Simulation summary

formula & symmetry & functional & result & expt. \\
\hline
Y$_2$LiI$_3$ & I4/mmm, No. 139 & r²SCAN & ρ 4.81 g/cc; signed distance to the hull of all other phases (positive above) 83 meV/atom; cohesive energy of the solid 3.39 eV/atom & - \\
Sn$_6$Ni$_{30}$CsTe$_{12}$ & Cmmm, No. 65 & r2SCAN+rVV10 & ρ 6.89 g/cc; signed distance to the hull of all other phases (positive above) 26 meV/atom; cohesive energy of the solid 4.28 eV/atom; N(E$_F$) 0.47 per eV per atom & - \\
hexagonal GeSe & - & optB86b-vdW & ρ 5.24 g/cc; signed distance to the hull of all other phases (positive above) -93 meV/atom & GeSe (orthorhombic, Pnma): density = 5.56 g/cm³ \\
GaFeSi & Pmmm, No. 47 & r2SCAN+rVV10 & ρ 6.06 g/cc; signed distance to the hull of all other phases (positive above) 159 meV/atom; cohesive energy of the solid 4.32 eV/atom; N(E$_F$) 0.44 per eV per atom & - \\
TaSbO$_5$ & Cc, No. 9 & r²SCAN & ρ 7.72 g/cc; signed distance to the hull of all other phases (positive above) -18 meV/atom; cohesive energy of the solid 5.80 eV/atom & - \\
Be$_2$Ir$_2$Ca & C2/m, No. 12 & r²SCAN & ρ 10.01 g/cc; cohesive energy of the solid 5.20 eV/atom; N(E$_F$) 0.671 per eV per atom & - \\
GeSi$_3$As & P-3m1, No. 164 & r2SCAN+D4 & ρ 3.72 g/cc; signed distance to the hull of all other phases (positive above) 76 meV/atom; N(E$_F$) 0.14 per eV per atom & - \\
ZrSe$_2$ & Fd-3m, No. 227 & r2SCAN+rVV10 & ρ 5.29 g/cc; cohesive energy of the solid 5.34 eV/atom & ZrSe2 (P-3m1): density = 5.47 g/cm³, cohesive energy = 5.09 eV per atom (heats of formation) \\
Pd$_3$Te$_4$ & C2/m, No. 12 & r²SCAN & ρ 8.33 g/cc; signed distance to the hull of all other phases (positive above) 12 meV/atom; cohesive energy of the solid 3.40 eV/atom; N(E$_F$) 0.44 per eV per atom & - \\
Be27PoS26 & P3m1 & r²SCAN & ρ 2.67 g/cc; signed distance to the hull of all other phases (positive above) 24 meV/atom; cohesive energy of the solid 4.51 eV/atom & - \\
AlZn$_2$CuTe$_4$ & I-42m, No. 121 & r²SCAN & ρ 5.43 g/cc; signed distance to the hull of all other phases (positive above) 0 meV/atom; cohesive energy of the solid 2.94 eV/atom & - \\
Os$_2$As$_3$Se & C2/m, No. 12 & r2SCAN+rVV10 & ρ 10.87 g/cc; signed distance to the hull of all other phases (positive above) 40 meV/atom; cohesive energy of the solid 5.11 eV/atom & - \\
Na$_4$Al$_3$Ge$_3$O$_{13}$H sodalite & R3c, No. 161 & r²SCAN & ρ 2.84 g/cc; signed distance to the hull of all other phases (positive above) 14 meV/atom; cohesive energy of the solid 5.06 eV/atom & - \\
Ba2Mg4Ir3 & I4/mmm & r2SCAN+rVV10 & ρ 7.69 g/cc; cohesive energy of the solid 4.02 eV/atom; N(E$_F$) 0.463 per eV per atom & - \\
ZrInTe$_2$ & R-3m, No. 166 & r2SCAN+rVV10 & ρ 6.60 g/cc; signed distance to the hull of all other phases (positive above) 110 meV/atom; cohesive energy of the solid 4.10 eV/atom; N(E$_F$) 0.59 per eV per atom & - \\
Nb$_2$Ti$_7$C$_6$Sb$_2$ & C2/m, No. 12 & r²SCAN & ρ 5.94 g/cc; signed distance to the hull of all other phases (positive above) 15 meV/atom; cohesive energy of the solid 6.49 eV/atom; N(E$_F$) 0.43 per eV per atom & - \\
Ti$_4$LuGd$_3$O$_{14}$ & C2, No. 5 & r²SCAN & ρ 6.73 g/cc; signed distance to the hull of all other phases (positive above) 3 meV/atom; cohesive energy of the solid 7.00 eV/atom & - \\
tetragonal TmCoGa$_5$ intermetallic & P4/mmm & r²SCAN & ρ 8.27 g/cc; signed distance to the hull of all other phases (positive above) -9 meV/atom; N(E$_F$) 0.25 per eV per atom & - \\
Mo$_2$Ti$_2$SiB$_6$ & Cmmm, No. 65 & PBEsol & ρ 6.17 g/cc; signed distance to the hull of all other phases (positive above) 56 meV/atom; N(E$_F$) 0.18 per eV per atom & - \\
AlBe$_2$CuS$_4$ & Pmn2$_1$, No. 31 & r²SCAN & ρ 3.00 g/cc; signed distance to the hull of all other phases (positive above) 28 meV/atom; cohesive energy of the solid 4.43 eV/atom & - \\
AlGa$_4$BeIr$_6$ & C2/m, No. 12 & r²SCAN & ρ 15.30 g/cc; signed distance to the hull of all other phases (positive above) 4 meV/atom; cohesive energy of the solid 5.70 eV/atom; N(E$_F$) 0.11 per eV per atom & - \\
GaTi4Ge3Te4 & P-42m & r²SCAN & ρ 6.36 g/cc; cohesive energy of the solid 4.13 eV/atom; N(E$_F$) 0.323 per eV per atom & - \\
ScBiSe$_3$ & Pnma, No. 62 & r2SCAN+rVV10 & ρ 6.15 g/cc; signed distance to the hull of all other phases (positive above) 17 meV/atom; cohesive energy of the solid 4.16 eV/atom & - \\
Ca$_2$BaH$_5$F & P-62m, No. 189 & r²SCAN & ρ 3.10 g/cc; signed distance to the hull of all other phases (positive above) 63 meV/atom; cohesive energy of the solid 3.28 eV/atom & - \\